Computed values

r²SCAN+rVV10 with HSE06 band edges gives cubic ZrW2 (111) deposited on cubic InSb (111)A (remark: this method failed a lab check: a barrier's change between two metals on one substrate) an electron injection barrier of -0.06 eV and a hole injection barrier of 0.15 eV.
r²SCAN+rVV10 with HSE06 band edges predicts that C2/m Ga2O3(100) on P-4m2 AlInP2(100) [zincblende (110)] has an Ev(Ga2O3) - Ev(AlInP2) of -2.87 eV and an Ec(Ga2O3) - Ec(AlInP2) of -0.89 eV.
r²SCAN+rVV10 gives tetragonal Sn (100) on orthorhombic Si2N2O (100) a shortest nearest-neighbor distance across the interface of 2.06 angstrom.
r²SCAN with hybrid band edges predicts that amorphous Si0.8Be0.2O1.8 on GaN (remark: a learned potential made the glass) has a valence-band offset ΔEv (barrier for holes) of 1.857 eV.
r²SCAN with HSE06 band edges predicts that Ag on GaSb (110) (remark: this method failed a lab check: a barrier's change between two contacts on one III–V crystal; this method failed a lab check: a barrier's change between two nitrides or other such compounds on Si or Ge) has an electron injection barrier of 0.41 eV and a hole injection barrier of 0.12 eV. As measured, Ag on GaSb has a Schottky barrier for electrons of 0.45 eV (300 K, n-type, highest reported value).
r²SCAN+rVV10 gives cubic HfN (100) on orthorhombic CaZrO3 (001) a shortest nearest-neighbor distance across the interface of 2.02 angstrom and an interface dipole Δ of -0.53 eV.
r²SCAN with HSE06 band edges predicts that Pd5In3 on InGaAs2 (001) (remark: this method failed its lab check) has an electron injection barrier of 0.04 eV and a hole injection barrier of 0.48 eV.
DFT-r2SCAN gives selenium replacing silicon at the interface between type-A NiSi2(111) and Si(111) (1.95×10¹⁴ cm⁻²) (remark: a lone dopant may differ; an idealized interface; this method failed its lab check) an E(Si site, bulk NiSi2) − E(main interface site) of 1.21 eV.
r²SCAN+rVV10 predicts that tetragonal IrO2 (110) on monoclinic Ag2SiS3 (001) (remark: this method failed a lab check: work of separation) has an ideal work of separation (W_sep) of 0.90 J/m².
r²SCAN with HSE06 band edges gives CoIn2 on Si (111) (remark: this method failed its lab check) an electron injection barrier of 0.48 eV and a hole injection barrier of 0.64 eV.
DFT-r2SCAN gives Ho on 3C-SiC(110) an interfacial energy γ of 0.70 J/m².
r²SCAN+rVV10 predicts that I4/mmm OsAl2(001) on Ia-3 La2O3(110) has an ideal work of separation (W_sep) of 1.47 J/m², a shortest nearest-neighbor distance across the interface of 1.79 angstrom and an interface dipole Δ of 2.37 eV.
a dielectric-dependent hybrid+SOC gives the interface of KNbO3 with K0.5Na0.5Ta0.5Sb0.5O3, strained to K0.5Na0.5Ta0.5Sb0.5O3 (001) an Ev(KNbO3) - Ev(K0.5Na0.5Ta0.5Sb0.5O3) of 0.623 eV, a calculated bandgap of KNbO3 of 2.968 eV and a calculated bandgap of K0.5Na0.5Ta0.5Sb0.5O3 of 5.494 eV.
r²SCAN+rVV10 gives cubic InP (110) covered by tetragonal CdSnAs2 (110) (remark: not checked against measurements) an Ev(CdSnAs2) - Ev(InP) of 0.38 eV and an Ec(CdSnAs2) - Ec(InP) of -0.67 eV.
r²SCAN+rVV10 with HSE06 band edges gives rhombohedral RbHoS2 (0001) covered by trigonal BaZnO2 (10-10) (remark: 4f levels left out) an Ev(BaZnO2) - Ev(RbHoS2) of -0.72 eV and an Ec(BaZnO2) - Ec(RbHoS2) of 0.11 eV.
r²SCAN with HSE06 band edges gives HfNi on a-ZrO2 (remark: a learned potential made the glass; doubtful) a hole injection barrier of 4.20 eV.
r²SCAN+rVV10 with HSE06 band edges gives orthorhombic Sr2Ta2O7 (010) covered by trigonal Ge3N4 (10-10) an Ev(Ge3N4) - Ev(Sr2Ta2O7) of 3.22 eV and an Ec(Ge3N4) - Ec(Sr2Ta2O7) of 2.69 eV.
r²SCAN+rVV10 gives monoclinic MoTe2 (001) on hexagonal Dy (0001) an ideal work of separation (W_sep) of 2.31 J/m², a shortest nearest-neighbor distance across the interface of 2.98 angstrom and a contact potential difference Φ(MoTe2) − Φ(Dy) of 1.44 eV.
DFT-r2SCAN predicts that YPt3 on 3C-SiC(001) has an interfacial energy γ of 0.34 J/m².
r²SCAN+rVV10 with HSE06 band edges gives tetragonal AgGaSe2 (101) covered by SnSe (100) [Pnma] an Ev(SnSe) - Ev(AgGaSe2) of 0.62 eV and an Ec(SnSe) - Ec(AgGaSe2) of 0.21 eV.
r²SCAN with HSE06 band edges gives Hf2Ni on InAlAs2 (001) (remark: this method failed its lab check) an electron injection barrier of 0.63 eV and a hole injection barrier of 0.73 eV.
HSE06+SOC gives the interface of InP with In0.75Al0.25As, strained to InP0.9375Sb0.0625 (001) an Ec(In0.75Al0.25As) - Ec(InP) of -0.127 eV, an Ev(InP) - Ev(In0.75Al0.25As) of -0.321 eV, a calculated bandgap of InP of 1.316 eV and a calculated bandgap of In0.75Al0.25As of 0.867 eV.
r²SCAN with HSE06 band edges gives crystalline Ti3TaN4 on a-Al2O3, with 7 interfacial O atoms per nm² (remark: a learned potential made the glass; doubtful) a hole injection barrier of 2.764 eV.
DFT-r2SCAN gives amorphous Tm2O3 on monolayer WSe2 (remark: a learned potential made the glass; this method failed its lab check) a density of the dielectric of 8.942 g/cm3 and an electronic contribution to the insulator's dielectric constant of 3.737.